DFT results

1. In2O3 with an amorphous structure, In atom (bonded to 6 O; 2.81 Å from the defect) at an O vacancy holding two H (charge +2; as one H on metal and a hydroxyl; the missing O was bonded to 4 In; nearest metals In at 2.0 Å, In at 2.3 Å, In at 2.4 Å, In at 2.9 Å and In at 4.0 Å): HSE06 on r2SCAN geometries (remark: such values missed their lab check, which had only other elements; a learned potential made the glass) ¹¹⁵In quadrupolar coupling constant C_Q -120 MHz
2. amorphous In-Ga-Zn-O (In:Ga:Zn = 3:1:1), In atom (bonded to 6 O; 3.75 Å from the defect) at an O vacancy with one H 2.2 Å away (charge -1; as H on metal; the missing O was bonded to 4 In; the metals nearest to the vacant site are In at 1.8 Å, In at 2.0 Å, In at 2.4 Å, In at 2.6 Å and In at 3.7 Å): HSE06 on r2SCAN geometries (remark: such values missed their lab check, which had only other elements; a learned potential made the glass; it may ionize in a larger cell; metals trap two of the electrons, and in HSE06 such forms are almost never as stable as charge +1) ¹¹⁵In quadrupolar coupling constant C_Q 245 MHz
3. amorphous In-Ga-Zn-O (In:Ga:Zn = 2:3:1), In atom (bonded to 5 O at 2.03 to 2.38 Å), quenched structure 4, no defects: HSE06 on r2SCAN geometries (remark: such values missed their lab check, which had only other elements; a learned potential made the glass) ¹¹⁵In quadrupolar coupling constant C_Q -317 MHz
4. amorphous indium zinc oxide with an atomic In:Zn ratio of 2:1, In atom (bonded to 5 O; 3.74 Å from the defect) at an O vacancy holding two H (charge 0; as two H on metals; the missing O was bonded to 1 In and 2 Zn; nearest metals Zn at 2.0 Å, In at 2.1 Å, Zn at 2.3 Å, In at 3.4 Å and In at 3.4 Å): HSE06 on r2SCAN geometries (remark: such values missed their lab check, which had only other elements; a learned potential made the glass) ¹¹⁵In quadrupolar coupling constant C_Q -266 MHz
5. amorphous In-Ga-Zn-O (In:Ga:Zn = 3:2:1), In atom (bonded to 5 O; to 6 O without the defect; 2.54 Å from the defect) at an O vacancy with one H 2.4 Å away (charge -1; as H on metal; the missing O was bonded to 1 In, 1 Ga and 2 Zn; the metals nearest to the vacant site are In at 1.7 Å, In at 1.9 Å, Ga at 2.5 Å, In at 2.5 Å and In at 3.4 Å): r²SCAN (remark: such values missed their lab check, which had only other elements; a learned potential made the glass; it may ionize in a larger cell; metals trap two of the electrons, and in HSE06 such forms are almost never as stable as charge +1) ¹¹⁵In quadrupolar coupling constant C_Q 297 MHz, ηQ 0.78
6. amorphous indium zinc oxide with an atomic In:Zn ratio of 5:1, In atom (bonded to 4 O at 2.00 to 2.13 Å), quenched structure 4, no defects: HSE06 on r2SCAN geometries (remark: such values missed their lab check, which had only other elements; a learned potential made the glass; the sign means little, as η is near 1) ¹¹⁵In quadrupolar coupling constant C_Q -216 MHz
7. amorphous In-Ga oxide (In:Ga = 2:1), In atom (bonded to 6 O; 3.32 Å from the defect) at interstitial H (charge -1; as a hydroxyl; nearest metals In at 2.5 Å, Ga at 2.6 Å, In at 2.6 Å, In at 2.7 Å and In at 3.3 Å): HSE06 on r2SCAN geometries (remark: such values missed their lab check, which had only other elements; a learned potential made the glass; metals trap two of the electrons, and in HSE06 such forms are almost never as stable as charge +1) ¹¹⁵In quadrupolar coupling constant C_Q 120 MHz
8. amorphous indium gallium oxide with an atomic In:Ga ratio of 3:1, In atom (bonded to 5 O at 2.04 to 2.20 Å), quenched structure 6, no defects: HSE06 on r2SCAN geometries (remark: such values missed their lab check, which had only other elements; a learned potential made the glass) ¹¹⁵In quadrupolar coupling constant C_Q 296 MHz
9. amorphous In-Ga-Zn-O (In:Ga:Zn = 1:2:1), In atom (bonded to 5 O; 3.00 Å from the defect) at interstitial H (charge +1; as a hydroxyl; nearest metals Ga at 2.3 Å, Ga at 2.6 Å, In at 2.7 Å, Ga at 2.8 Å and In at 3.0 Å): r²SCAN (remark: such values missed their lab check, which had only other elements; a learned potential made the glass) ¹¹⁵In quadrupolar coupling constant C_Q 371 MHz, ηQ 0.43
10. amorphous indium gallium oxide with an atomic In:Ga ratio of 1:1, In atom (neighbours O at 2.18, 2.19, 2.22, 2.23 and 2.37 Å; H at 1.76 Å; nearest metal Ga at 3.11 Å; 1.76 Å from the defect) at interstitial H (charge -1; as H on metal; nearest metals In at 1.8 Å, Ga at 2.9 Å, Ga at 3.0 Å, Ga at 3.2 Å and Ga at 3.3 Å): HSE06 on r2SCAN geometries (remark: such values missed their lab check, which had only other elements; a learned potential made the glass; usually not the lowest form at this charge) ¹¹⁵In quadrupolar coupling constant C_Q -350 MHz, ηQ 0.45
11. amorphous indium gallium oxide with an atomic In:Ga ratio of 1:2, In atom (bonded to 5 O at 2.12 to 2.21 Å), quenched structure 8, no defects: HSE06 on r2SCAN geometries (remark: such values missed their lab check, which had only other elements; a learned potential made the glass) ¹¹⁵In quadrupolar coupling constant C_Q -181 MHz
12. amorphous In-Ga-Zn oxide (In:Ga:Zn = 2:1:3), In atom (bonded to 5 O at 2.05 to 2.20 Å), defect-free, quenched sample 6: r²SCAN (remark: such values missed their lab check, which had only other elements; a learned potential made the glass) ¹¹⁵In quadrupolar coupling constant C_Q 207 MHz, ηQ 0.41
13. amorphous InGaZnO4, In atom (bonded to 6 O; 3.96 Å from the defect) at an O vacancy (charge +2; the missing O was bonded to 4 Zn; nearest metals Zn at 2.3 Å, Zn at 2.4 Å, Zn at 2.4 Å, Zn at 3.3 Å and Zn at 3.4 Å): r²SCAN (remark: such values missed their lab check, which had only other elements; a learned potential made the glass) ¹¹⁵In quadrupolar coupling constant C_Q 165 MHz, ηQ 0.46
14. amorphous In-Ga-Zn-O (In:Ga:Zn = 10:1:1), In atom (bonded to 5 O; 3.31 Å from the defect) at two interstitial H from a split H2 (charge 0; as one H on metal and a hydroxyl; the metals nearest to either H are In at 1.9 Å, In at 2.0 Å, In at 2.5 Å, In at 2.6 Å and In at 2.7 Å): HSE06 on r2SCAN geometries (remark: such values missed their lab check, which had only other elements; a learned potential made the glass) ¹¹⁵In quadrupolar coupling constant C_Q -398 MHz
15. amorphous indium gallium oxide with an atomic In:Ga ratio of 1:5, In atom (bonded to 6 O; 2.95 Å from the defect) at interstitial H (charge +1; as a hydroxyl; nearest metals Ga at 2.3 Å, Ga at 2.5 Å, Ga at 2.7 Å, In at 2.9 Å and In at 3.1 Å): HSE06 on r2SCAN geometries (remark: such values missed their lab check, which had only other elements; a learned potential made the glass) ¹¹⁵In quadrupolar coupling constant C_Q -140 MHz
16. amorphous In-Ga-Zn-O (In:Ga:Zn = 1:4:1), In atom (bonded to 6 O; 3.80 Å from the defect) at an O vacancy holding one H (charge +1; as H on metal; the missing O was bonded to 1 In, 2 Ga and 1 Zn; nearest metals Ga at 1.8 Å, In at 2.3 Å, Ga at 2.8 Å, Zn at 2.9 Å and Zn at 3.2 Å): r²SCAN (remark: such values missed their lab check, which had only other elements; a learned potential made the glass) ¹¹⁵In quadrupolar coupling constant C_Q 195 MHz, ηQ 0.83
17. amorphous In-Ga-Zn oxide (In:Ga:Zn = 5:1:3), In atom (bonded to 5 O; 3.89 Å from the defect) at an O vacancy with one H 2.5 Å away (charge -1; as H on metal; the missing O was bonded to 3 In and 1 Zn; the metals nearest to the vacant site are In at 1.6 Å, In at 1.8 Å, Zn at 2.7 Å, In at 2.7 Å and In at 3.3 Å): LAK on r2SCAN geometries (remark: such values missed their lab check, which had only other elements; a learned potential made the glass; metals trap two of the electrons, and in HSE06 such forms are almost never as stable as charge +1) ¹¹⁵In quadrupolar coupling constant C_Q -131 MHz
18. amorphous indium zinc oxide with an atomic In:Zn ratio of 1:5, In atom (bonded to 5 O at 2.07 to 2.28 Å), quenched structure 4, no defects: r²SCAN (remark: such values missed their lab check, which had only other elements; a learned potential made the glass; the sign means little, as η is near 1) ¹¹⁵In quadrupolar coupling constant C_Q -94 MHz, ηQ 0.95
19. amorphous In-Ga-Zn-O (In:Ga:Zn = 4:1:1), In atom (bonded to 5 O at 2.09 to 2.18 Å), quenched structure 5, no defects: r²SCAN (remark: such values missed their lab check, which had only other elements; a learned potential made the glass) ¹¹⁵In quadrupolar coupling constant C_Q 258 MHz, ηQ 0.31
20. amorphous In-Ga-Zn-O (In:Ga:Zn = 4:2:3), In atom (neighbours O at 2.06, 2.10, 2.11, 2.11 and 2.28 Å; nearest metal Zn at 2.99 Å; 2.26 Å from the defect) at an O vacancy (charge +2; the missing O was bonded to 4 In; nearest metals In at 2.3 Å, In at 2.5 Å, In at 2.6 Å, Zn at 3.2 Å and In at 3.4 Å): r²SCAN (remark: such values missed their lab check, which had only other elements; a learned potential made the glass) ¹¹⁵In quadrupolar coupling constant C_Q 211 MHz, ηQ 0.17
21. amorphous In-Ga-Zn oxide (In:Ga:Zn = 5:1:6), In atom (bonded to 6 O; 2.72 Å from the defect) at interstitial H (charge +1; as a hydroxyl; nearest metals Zn at 2.4 Å, In at 2.5 Å, In at 2.6 Å, In at 2.7 Å and In at 3.0 Å): HSE06 on r2SCAN geometries (remark: such values missed their lab check, which had only other elements; a learned potential made the glass; the structure isn't a minimum in HSE06; the sign means little, as η is near 1) ¹¹⁵In quadrupolar coupling constant C_Q -63 MHz
22. amorphous In-Ga-Zn oxide (In:Ga:Zn = 2:1:1), In atom (bonded to 5 O at 2.05 to 2.20 Å), defect-free, quenched sample 8: HSE06 on r2SCAN geometries (remark: such values missed their lab check, which had only other elements; a learned potential made the glass; the sign means little, as η is near 1) ¹¹⁵In quadrupolar coupling constant C_Q -298 MHz
23. amorphous indium zinc oxide with an atomic In:Zn ratio of 1:2, In atom (bonded to 6 O at 2.09 to 2.30 Å), quenched structure 4, no defects: r²SCAN (remark: such values missed their lab check, which had only other elements; a learned potential made the glass) ¹¹⁵In quadrupolar coupling constant C_Q -154 MHz, ηQ 0.71
24. amorphous In-Ga-Zn-O (In:Ga:Zn = 1:1:2), In atom (bonded to 6 O; 3.86 Å from the defect) at an O vacancy holding one H (charge -1; as H on metal; the missing O was bonded to 2 In and 2 Zn; nearest metals Zn at 1.7 Å, Zn at 2.0 Å, In at 2.1 Å, In at 2.1 Å and In at 3.1 Å): r²SCAN (remark: such values missed their lab check, which had only other elements; a learned potential made the glass; it may ionize in a larger cell; metals trap two of the electrons, and in HSE06 such forms are almost never as stable as charge +1; the sign means little, as η is near 1) ¹¹⁵In quadrupolar coupling constant C_Q 180 MHz, ηQ 0.96